silanol-terminated SiO<sub>2</sub> (α-cristobalite, (101) face) with 4.9 single ≡Si–OH sites per nm², surface O atom (bonded to Si, and to Cu of the adsorbate; 0.2 Å below the adsorbate-free surface's top heavy atom) beside the adsorbed product of the step O-H* + Cu(acac)2 → O-Cu(acac)* + Hacac, coverage 0.61 per nm² by r2SCAN on r2SCAN+rVV10 geometries (remark: the product may have lower forms) -> Bader charge of O (ground state) -1.43 e, Bader charge of O (with the core hole, counting its charge) -0.82 e
fluorinated wurtzite ZnO(10-10) (F coverage 11.9 nm⁻²), surface O atom (bonded to 2 Zn, and to Mo of the adsorbate; 1.8 Å below the adsorbate-free surface's top heavy atom) beside intact adsorbed MoO2Cl2, coverage 0.75 per nm² by r2SCAN on r2SCAN+rVV10 geometries (remark: the surface is metastable, as it has a lower form; partly dissociated, with a bond stretched by over 18%; at best metastable, as a reacted form is lower; a bond of the surface opens) -> Bader charge of O (ground state) -1.15 e, Bader charge of O (with the core hole, counting its charge) -0.75 e
fluorinated monoclinic HfO<sub>2</sub>(-111) with a surface F density of 18.3 × 10¹⁴ cm⁻², surface O atom (bonded to 3 Hf; 3.2 Å below the adsorbate-free surface's top heavy atom) beside intact adsorbed SiH(NMe2)3, coverage 0.76 per nm² by r2SCAN on r2SCAN+rVV10 geometries (remark: the surface is metastable, as it has a lower form; a bond of the surface opens) -> Bader charge of O (ground state) -1.27 e, Bader charge of O (with the core hole, counting its charge) -0.77 e
HfZrO4 (space group Pc), Ta on Hf's site next to a vacancy of Zr, polar orthorhombic phase, Hf and Zr in alternate (001) planes, charge -1, atom: O with 1 O at 1.49 Å and 1 Hf at 2.12 Å, 1.7 Å from the defect by r2SCAN meta-GGA -> Bader charge of O (ground state) -0.63 e, change in the Bader charge of O (from the perfect crystal) 0.69 e
monoclinic ZrO<sub>2</sub>, O<sub>i</sub>-Ta<sub>Zr</sub>, charge -1 by r2SCAN meta-GGA -> Bader charge of O (mean over 2 atoms 4.1 Å from the defect's centre) -1.35 e, Bader charge of O (one atom 4.5 Å from the defect's centre) -1.35 e, Bader charge of O (one atom 4.9 Å from the defect's centre) -1.36 e, Bader charge of O (one atom 5.1 Å from the defect's centre) -1.36 e
hydroxylated hexagonal La2O3(0001), with 10.0 OH per nm², surface O atom (bonded to H and 2 La, and to Hf of the adsorbate; level with the adsorbate-free surface's top heavy atom) beside the adsorbed product of the step O-Hf(NMe2)3* + H2O → O-Hf(NMe2)2(OH)* + HNMe2 (earlier: Hf(NMe2)4 binds at O-H and loses NMe2 as HNMe2), coverage 0.83 per nm² by r2SCAN on r2SCAN+rVV10 geometries (remark: one of several forms of this termination; the surface is metastable, as it has a lower form; the product may have lower forms; a little less sure, as it converged slowly) -> Bader charge of O (with the core hole, counting its charge) -0.85 e
sinoite (Si<sub>2</sub>N<sub>2</sub>O), point defect V<sub>N</sub>, charge +3 by r2SCAN meta-GGA (remark: metastable, as the same atoms form a lower defect; a lower, rearranged state exists) -> Bader charge of O (one atom 2.9 Å from the defect's centre) -1.62 e, Bader charge of Si (one atom 3.2 Å from the defect's centre) 3.15 e, Bader charge of Si (one atom 3.3 Å from the defect's centre) 3.14 e, Bader charge of Si (one atom 3.5 Å from the defect's centre) 3.13 e, Bader charge of O (one atom 3.5 Å from the defect's centre) -1.63 e, Bader charge of N (one atom 4.5 Å from the defect's centre) -2.30 e
hydroxylated bixbyite In2O3(111), with 3.4 bridging OH per nm², surface O atom (bonded to H and In, and to Hf of the adsorbate; 0.5 Å above the adsorbate-free surface's top heavy atom) beside reacted Hf(NEtMe)4 (turned into C12H33HfN4 (with H from the slab, on O)), coverage 0.56 per nm² by r2SCAN on r2SCAN+rVV10 geometries (remark: other products may be lower) -> Bader charge of O (ground state) -1.30 e, Bader charge of O (with the core hole, counting its charge) -0.85 e